Computed values

crystal, case, functional, remark, thermochemical threshold at 0 K [eV]
H-atom loss on electron ionization of gaseous IrH(CO)₄ (products: Ir(CO)₄⁺ + H + 2 e⁻), -, B2GP-PLYP-D3(BJ)//ωB97X-D3(BJ), not checked against measurements, 9.95
the gas-phase ion-pair formation e⁻ + C2F3Br → CF2CBr⁺ + F⁻ + e⁻, parent molecule: bromotrifluoroethylene, r2SCAN-D4//ωB97X-D3(BJ), not checked against measurements; a ground state's spin is unsure, 10.87
gas-phase dipolar dissociation e⁻ + InCl₃(PH₃) → InCl₃⁻ + PH₃⁺ + e⁻, -, CCSD(T)//ωB97X-D3(BJ), not checked against measurements, 8.10
the gas-phase ion-pair formation e⁻ + Pd(allyl) → Pd⁺ + allyl⁻ + e⁻, -, PBE0-D3(BJ)//ωB97X-D3(BJ), not checked against measurements, 9.57